DFT results

## CaNiBr6 [R-3, #148]
PET-OMAD-S (machine-learned potential) results
lowest zone-centre optic mode frequency (negative when imaginary): 53.41 cm-1

## Sb3Se4 [P6_3/m, #176]
DFT (PBEsol) results
remark: without LO-TO splitting
ω_max(Γ): 194 cm-1

## GeSc2S2Te2 [Imm2]
PBE0 results
calculated VBM–CBM gap: 0.8 eV

## LuPt2Al2 [P4/nmm, #129], uniaxial [110] strain of +2%
SG4 results
electronic density of states near the Fermi level (within about 0.2 eV): 0.470 states/eV per atom
strain-induced change in total energy: 3.270 meV atom⁻¹
uniaxial stress (tension positive): 2.714 GPa

## Ta4RhFe3 [P4/mmm, #123]
DFT (PBEsol) results
heat of formation: -0.2 eV atom⁻¹

## NbNi6Ge6 [P6/mmm, #191]
hybrid DFT (HSE06) results
heat of formation: -0.3 eV atom⁻¹

## IrCo3 [Imm2, #44], ε_biax = +1.6% in the (001) plane
MACE-MPA-0 (machine-learned potential) results
V/N: 12 Å³ per atom

## Lu2Mo2C3 [C2/m, #12], ε_biax = -1.5% in the (001) plane
DFT (PBEsol) results
V/N: 13 Å³ per atom

## Ga3AlSb4 [Cm, #8]
PBEsol+D3 results
remark: doubtful: it includes the strain energy of another functional's geometry
heat of formation: -0.1 eV atom⁻¹

## Co5Al4Ge [P4/mmm, #123]
DFT (PBEsol) results
heat of formation: -0.5 eV atom⁻¹

## Tl2SbBi [F-43m]
DFT (PBEsol) results
electronic density of states near the Fermi level (within about 0.4 eV): 0.216 states/eV per atom
energy difference ΔE with respect to the P-4m2 ordered configuration: 0.545 meV atom⁻¹

## CsAuSe2 [P4/mbm], at 0.5 GPa
DFT (LDA) results
calculated VBM–CBM gap: 0.8 eV